Within rev-vdW-DF2, NbCr2S6 in C2/m is found to have an average volume per atom of 17.7 Å3/atom.